Calculated properties

Within PBEsol on HSE06 geometries, the Y_{Zr}-Y_{Zr} associate in ordered Hf₀.₅Zr₀.₅O₂ (space group Pc) (polar orthorhombic phase, Hf and Zr in alternate (001) planes, charge -1, spin 1/2, about C1 symmetry, nucleus: Hf with 7 O at 2.05 to 2.21 Å, 2.17 Å from the atom with the most spin) (remark: this charge is never the stable one) is found to have a Voronoi spin population of the atom of -0.010 electrons.

Within DFT-r2SCAN, an O atom (bonded to 2 In and 2 Ga; 2.62 Å from the defect) at an O vacancy holding one H (charge -1; as H on metal; the missing O was bonded to 2 In, 1 Ga and 1 Zn; nearest metals Ga at 1.9 Å, Zn at 2.1 Å, In at 2.2 Å, In at 2.4 Å and In at 3.6 Å) in amorphous phase of In-Ga-Zn-O with 3:2:1 cation stoichiometry (remark: such values missed their lab check; a learned potential made the glass; it may ionize in a larger cell; metals trap two of the electrons, and in HSE06 such forms are almost never as stable as charge +1) is found to have a NQCC C_Q for ¹⁷O of -2.00 MHz and a ηQ of 0.29.

acetic acid adsorbed on α-cristobalite SiO2(101) with 4.9 Si-H per nm² (coverage 0.61 per nm², intact) was studied in r2SCAN+rVV10 (remark: at best metastable, as a reacted form is lower in r2SCAN+rVV10), where its net atoms-in-molecules (Bader) charge on the adsorbate equals -0.01 e and its shift in the local vacuum level above the surface upon adsorption equals -0.07 eV.

Within DFT-HSE06, Pb_{Al} in ordered Ga₀.₅Al₀.₅Sb (space group P-4m2) (ordered alloy, elemental reference states for all atomic chemical potentials) (remark: not checked against measurements) is found to have a formation energy with the Fermi level at midgap of 1.34 eV, a stable charge state q at midgap EF of 1 e, a formation energy at the VBM for charge state +1 of 0.79 eV and a formation energy at the VBM for charge state 0 of 1.78 eV.

Within harmonic transition-state theory on RPBE//rev-vdW-DF2, the reaction CH2C(CH)N* → CHC(CH)N* + H* on Co/Si-terminated CoSi2(110) is found to have a log₁₀ of the forward rate constant kf (s⁻¹) at 200 °C of 7.2, a log₁₀ of the forward rate constant kf (s⁻¹) at 300 °C of 8.3, a log₁₀ of the forward rate constant kf (s⁻¹) at 400 °C of 9.0 and a log10 kb (s⁻¹ per site, unit coverages) at 300 °C of 10.4.

aqueous Sn–N bond scission via acid hydrolysis with H₃O⁺ in a SnF₃-NHSn(OH)₃ cluster representing the oxidized surface of tin nitride (hydrolysis in 1 M etchant with 3 extra explicit solvent waters) was studied in r2SCAN-D4/SMD//B3LYP-D4 (remark: this method missed its lab check; includes the metal's uptake of water; the metal may hold too few waters; forms with a further bridge, which can be much lower, were left out), where its ΔG of the reactant complex vs. separated reactants (25 °C) equals -188.0 kJ/mol, its relative free energy of the transition state with respect to the separated reactants, Sn-N scission and H transfer at 25 °C equals -95.7 kJ/mol and its free energy of the product complex with respect to the isolated reactants at 25 °C equals -198.1 kJ/mol.

the surface reaction ZrF₄* + AlCl₂* → AlCl₂F* + ZrF₃* on Al-terminated D0_23-ZrAl₃(110) was studied in harmonic transition-state theory on r2SCAN+rVV10//rev-vdW-DF2 (remark: the same calculation in rev-vdW-DF2 missed its lab check on barriers), where its log₁₀(k1/s⁻¹), forward step, per site with θ = 1 for each adsorbed reactant, T = 200 °C equals 5.4, its log₁₀(k1/s⁻¹), forward step, per site with θ = 1 for each adsorbed reactant, T = 300 °C equals 6.7, its log₁₀(k1/s⁻¹), forward step, per site with θ = 1 for each adsorbed reactant, T = 400 °C equals 7.7 and its log10 kb (s⁻¹ per site, unit coverages) at 300 °C equals 10.3.

Within rev-vdW-DF2, P(ads) on RuAl(110), Al/Ru-terminated (remark: this method missed its lab check) is found to have a formation energy ΔEf with respect to gaseous PH₃ and H₂ of -2.03 eV.

One impact of a neutral 5 eV H atom on 1L-WSe₂ (incident along the normal, aimed at a point 0.1 Å from the highest W atom, on a line that passes 1.84 Å from Se at the top and 1.87 Å from Se at the top, slab at 0 K, at the moment of the greatest force on the projectile) was studied in r2SCAN molecular dynamics (remark: one trajectory, not a mean), where its force acting on the projectile equals 25.1 eV/Å, its projectile distance to the closest tungsten atom equals 1.15 Å, its height of the topmost host atom minus that of the projectile equals 0.52 Å and its kinetic energy of the projectile equals 0.06 eV.

the reaction CHCHCH* + O* → CHCHC* + OH* on Rh(100) was studied in rev-vdW-DF2 (remark: this method missed its lab check), where its activation barrier from reactants adsorbed at infinite separation equals 0.80 eV.

Within HISS, Zrᵢ in monoclinic zirconium(IV) oxide (net magnetization 0 μB (q = +4), 1 μB (q = +3)) (remark: an unsure charge correction; such values missed their lab check) is found to have a lattice relaxation energy in charge state +4, starting from the relaxed structure of charge state +3 of 0.90 eV, a Huang–Rhys factor in charge state +4, starting from the geometry of charge state +3 of 16, an effective phonon energy ħΩ in charge state +4, along the +4/+3 configuration coordinate of 49 meV, a lattice relaxation energy in charge state +3, starting from the relaxed structure of charge state +4 of 0.92 eV, a Huang–Rhys factor in charge state +3, starting from the geometry of charge state +4 of 16 and an effective phonon energy ħΩ in charge state +3, along the +4/+3 configuration coordinate of 49 meV.

the aqueous cleavage of the Si-P bond of SiF3-PH2 (a cluster model of phosphorus-doped silicon) by HF (microsolvated by 3 extra waters, 1 mol/L etchant, associative route) was studied in r2SCAN-D4/SMD//B3LYP-D4 (remark: this method missed its lab check), where its largest free energy barrier at 25 °C measured from the reactants or any preceding minimum equals 33.3 kJ/mol and its log₁₀(k_TST/s⁻¹) per bond (25 °C, [etchant] = 1 M) equals 7.0.

Within LAK ΔSCF on r2SCAN geometries, a Zn atom (with a share of the trapped electrons; neighbours O at 1.97, 2.08 and 2.19 Å; nearest metal Ga at 2.56 Å; 1.3 Å from the defect) at an O vacancy (charge 0; the missing O was bonded to 1 Ga and 2 Zn; nearest metals Zn at 1.3 Å, Ga at 1.6 Å, Ga at 2.8 Å, Zn at 2.9 Å and Zn at 3.4 Å) in amorphous In-Ga-Zn oxide (In:Ga:Zn = 1:3:6) (remark: not checked against measurements; a learned potential made the glass) is found to have a Zn 2p core-level shift (CLS) from the mean Zn binding energy in the pristine film of 0.04 eV.

The Al_{Si}-Al_{Si} associate in 3C-carborundum (3C polytype, charge -1, spin 1/2, about C2v symmetry, nucleus: Si with 4 C at 1.83 to 1.89 Å, 1.83 Å from the atom with the most spin, mean of 2 alike) was studied in DD-PBE0 on HSE06 geometries, where its Voronoi spin population of the atom equals 0.002 electrons.

Within DFT-PBEsol, the band of the O-C stretch of CH3 bonded to O (mixed with the symmetric Hf-O stretch of O bonded to C and Hf; the higher in wavenumber of 2 such; one mode per cell) at the reacting site after the step Si-H* + Hf(OMe)4 → Si-Hf(OMe)3* + MeOH on Si(100)-(2×1), with one H on each dimer atom (1.2 nm² cell) (remark: not checked against measurements; the product may have lower forms; rough, from few k-points) is found to have an in-plane IR intensity per cell (x + y) of 13 km/mol.

BP (F-43m) with Si on 6.25% of the B sites (2.7×10²¹ cm⁻³) (periodic array of neutral dopants, at the undoped r2SCAN lattice, no spin-orbit coupling) was studied in LAK on r2SCAN geometries (remark: not checked against measurements; the Fermi level is uncertain), where its EF − EC equals 0.465 eV.

An ordered monolayer of the thiol C6H5F9S (R-SH → RS* + H*, R = 1H,1H,2H,2H-perfluorohexyl, H* on a surface anion) on uncoated AlN(10-10) substrate (grafting density 2.16 molecules/nm², 1 per simulation cell) was studied in rev-vdW-DF2 (remark: this kind of calculation missed its lab check; such tilts were far too large), where its tail tilt angle θ from the surface normal equals 65 degrees.

the gas-phase abstraction Cu(P(CH3)3)(acac) + H → Cu(CH3C(O)CHC(CH2)O)(P(CH3)3) + H2 (acac: acetylacetonate) was studied in PBE0-D3(BJ)//ωB97X-D3(BJ) (remark: the same calculation in ωB97M-V missed its lab check on transition metals' reaction enthalpies), where its ΔHr(T = 298 K) equals -35.3 kJ/mol.

Within ωB97M-V/C-PCM//B3LYP-D4, the aqueous cleavage of the Si-O bond of Si(CH3)2-O in the ring Si(CH3)2O(SiH2O)2 (a cluster model of a low-k organosilicate) by H3PO4 (3 further explicit waters, etchant at 1 mol/L, direct path with no adduct) (remark: this method missed its lab check) is found to have a ΔG of the reactant complex vs. separated reactants (25 °C) of 35.4 kJ/mol, a free energy of activation (ΔG‡) measured from the separate reactants for replacing one Si-O bond by a new Si-O bond with 3 hydrogen transfers at 25 °C of 110.2 kJ/mol and a free energy of the product complex with respect to the isolated reactants at 25 °C of 6.6 kJ/mol.

Ge migration by the vacancy mechanism in IrAl (space group Pm-3m) (on Al's site, paired with a vacancy of Al) was studied in DFT-r2SCAN, where its net atomic charge of Ge from Bader analysis, lowest-energy state equals 0.69 e, its magnetic moment of Ge in the lowest-energy state equals 0 Bohr magnetons, its ground-state relaxation volume equals -5.6 Å^3, its closest Ge-Ir contact in the lowest-energy structure equals 2.53 Å and its closest Ge-Al contact in the lowest-energy structure equals 3.02 Å.

Within optB88-vdW//rev-vdW-DF2, CH₃CH₂CH₂C on the Al/Cu-terminated (101) facet of the θ phase of CuAl₂ (remark: the same calculation in rev-vdW-DF2 missed its lab check) is found to have a formation energy ΔEf with respect to gaseous CH₄ and H₂ of 3.44 eV.

Rh interstitial in a-HfAl₂O₅ (εF = Eg/2, referenced to the VBM) was studied in HSE06 on r2SCAN geometries (remark: not checked against measurements; a learned potential made the glass), where its most stable charge state equals 1 e.

Within DFT-PBEsol, randomly placed Mo atoms on Si sites in MoSi2 (space group I4/mmm) (5.8 per 100 lattice sites, or 9% of the Si sites, begun with parallel moments) (remark: relaxed without spin) is found to have a site-averaged absolute magnetic moment of 0.00 Bohr magnetons and a maximum absolute atomic magnetic moment of 0.00 Bohr magnetons.

Within LAK on r2SCAN geometries, a Zn atom (bonded to 3 O and 2 H; to 4 O without the defect; 1.66 Å from the defect) at an O vacancy holding two H (charge 0; as two H on metals; the missing O was bonded to 2 In and 1 Zn; nearest metals Zn at 2.0 Å, In at 2.1 Å, Zn at 2.9 Å, In at 3.1 Å and Zn at 3.4 Å) in amorphous In-Ga-Zn oxide (In:Ga:Zn = 2:1:2) (remark: such values missed their lab check; a learned potential made the glass; includes a lasting rearrangement of the glass) is found to have a ⁶⁷Zn NMR quadrupolar coupling parameter C_Q of 15.4 MHz.